Simulation summary

| Formula | Space group | Case | experiment | Functional | Remark | Result |
|---|---|---|---|---|---|---|
| CoNiCuAl₂ | P3m1, #156 | at 3 gigapascals | - | PBEsol | - | theoretical band gap 0.00 eV |
| FeRh₃Al₂ | P4/mmm, #123 | -2.4% equibiaxial strain in (001) | - | PET-OMat-S (machine-learned potential) | - | energy relative to the unstrained cell 10.86 meV/atom; mean in-plane stress, positive in tension -4.999 GPa |
| C₁₀H₂₄Cu₂N₄O₈ | P1̄, #2 | at 0.5 gigapascals | - | HISS | not the ground state; doubtful | hole mass (harmonic mean over directions) 2.501 m_e |
| Ti₅CrMn₆ | Immm, #71 | - | - | r2SCAN | - | longest distance from Ti to its first shell of neighbours 2.936 Å |
| ZnAc2O4 | I4/mmm | +1% biaxial strain in the (001) plane, other dimensions held | - | AK13 | - | hole mass (harmonic mean over directions) 0.777 m_e |
| TaIr₂ | P6₄22, #181 | - | - | rev-vdW-DF2 | doubtful: it includes the strain energy of another functional's geometry | formation energy -0.41 eV per atom |
| BF₂ | P2₁/c, #14 | - | - | HSE06 | - | onset of strong absorption (10 per μm) 7.010 eV; reflectance at 589 nm 2.637 %; refractive index at 589 nm 1.388; extinction coefficient at 589 nm 0.000; refractive index at 193 nm 1.530; extinction coefficient at 193 nm 0.000 |
| C₄Cl₆ | C2/m, #12 | at 1.5 gigapascals | - | rVV10 | - | hole mass (harmonic mean over directions) 1.791 m_e |
| Mo2CrPdN | P4/mmm | - | - | PBEsol+DMFT | - | theoretical band gap 0.00 eV |
| fcc Pt | - | - | - | WC | - | density of states within about 0.2 eV of the Fermi level 1.833 states/eV per atom; mean Fermi velocity 4.247 10⁵ m/s |
| BaMgAsH | P4/nmm, #129 | - | - | WC | - | theoretical band gap 1.13 eV |
| Ba₂UCrO₆ | Fm3̄m, #225 | - | - | r2SCAN | - | volume 14.4 Å³ per atom |
| Zr₆C₂N | P3̄1m, #162 | - | - | r2SCAN | - | formation energy -0.95 eV per atom |
| brookite TiO₂ | Pbca, #61 | - | TiO2 (anatase, I41/amd): hole mass 0.8 m_e (298 K) | PBEsol | - | hole mass (harmonic mean over directions) 1.455 m_e; median energy of the optical transitions 4.978 eV |
| PdPtNi2Ge2 | P4mm | - | - | RPA@r²SCAN | - | formation energy -0.40 eV per atom |
| Mg4Ag2Au4InHg | P2/m | - | - | r2SCAN | - | formation energy -0.38 eV per atom |